## C40 TiSi2, (0001) surface plane, 10.9 Å slab
PET-OMAD-S (machine-learned potential) results
E_surf: 2.0 J/m^2

## In3Pt2RhMg3 (space group #157), neutral In-on-Pt antisite defect, 54 atoms per supercell
r²SCAN results
near-Fermi-level density of states (DOS, window half-width ≈ 0.4 eV): 0.381 states/eV per atom

## Rb2TeBr4I2 (space group #87), (101) surface plane, 19.1 Å slab
BEEF-vdW results
ionization potential: 6.2 eV

## Ga6NPAs4 (space group #8), neutral vacancy on the Ga sublattice (site 4 of 6), 36 atoms per supercell
HSE results
calculated largest gap near EF: 0.752 eV
calculated HOMO-LUMO energy gap ΔEHL: 0.000 eV

## Cd2OSe (space group Cmc21), (100) surface, 7.5 Å film
DFT-LDA results
ionization potential: 6.0 eV

## Sr3Bi2 (space group P-3m1)
QSGW results
calculated Eg: 0.9 eV

## TaGdNaKO5 (space group #129), (100) surface plane, 8.5 Å slab
HISS results
net spin moment: 0.8 Bohr magnetons per atom

## TlI3 (space group #62), (010) surface plane, 12.4 Å slab
GGA-PBEsol results
ionization potential: 5.9 eV

## SnGeSi4 (space group P3m1)
SevenNet-0 (machine-learned potential) results
formation energy per atom: 0.1 eV per atom

## Zn2Cd2Se3Te (space group #6)
DFT-LDA results
remark: doubtful: it includes the strain energy of another functional's geometry
formation energy per atom: -0.5 eV per atom

## TiCu2Al (space group Fm-3m), Sb substituting for Al, 1 in 8
GGA-PBEsol results
ΔE_sub: 1.4 eV

## ZrRb2BrCl5 (space group #107)
DFT-LDA results
remark: doubtful
effective mass of electrons: 1.16 m0

## AlTi5Sb2 (space group #15), neutral vacancy on the Al sublattice, 32-atom host supercell, chemical potentials taken from the elemental phases
HSE results
remark: doubtful: it includes the strain energy of another functional's geometry
formation energy E_f: 3.6 eV

## BiNa2Rb (space group #59)
GGA-PBEsol results
formation energy per atom: -0.4 eV per atom

## GaAl5As2Sb4 (space group P3m1), neutral As-on-Sb antisite (site 4 of 4), 48-atom cell
HSE results
calculated largest gap near EF: 0.863 eV
calculated HOMO-LUMO energy gap ΔEHL: 0.863 eV

## GaCoIrSc (space group #216), (110) surface plane, 8.6 Å slab
BEEF-vdW results
work function: 4.3 eV

## Bi2ZnSr6 (space group #157), neutral vacancy on the Sr sublattice (4-fold site), 27 atoms per supercell
DFT-LDA results
remark: doubtful: the average over energy may be far from the value at the Fermi level itself, and can even change the other way
near-Fermi-level density of states (DOS, window half-width ≈ 0.4 eV): 0.564 states/eV per atom

## RhCsSe2 (space group #164), (11-20) surface plane, 7.7 Å slab
r2SCAN+D3(BJ)-ATM results
CBM depth below vacuum: 2.6 eV

## VS2N3Br2 (space group #2), neutral vacancy on the N sublattice (site 1 of 3), 32 atoms per supercell
TASK results
total magnetization of the cell: 1 Bohr magnetons
maximum atom-resolved spin moment: 1.173 Bohr magnetons

## Ti2Te3 (space group #148), substitutional P on the Te site, site fraction 1/18
r²SCAN results
near-Fermi-level density of states (DOS, window half-width ≈ 0.4 eV): 0.709 states/eV per atom

## Cu2Au3Zr3 (space group #189), (10-10) surface plane, 17.8 Å slab
SevenNet-l3i5 (machine-learned potential) results
E_surf: 1.3 J/m^2

## AgAuK2O4 (space group #38)
r²SCAN results
effective mass of electrons: 1.12 m0

## SnPbS2 (space group Pmmm)
r2SCAN+rVV10 results
calculated HOMO-LUMO energy gap ΔEHL: 0.000 eV

## LiO2 (space group Pa-3), (001) surface, 4.8 Å film
rev-vdW-DF2 results
calculated Eg: 0.0 eV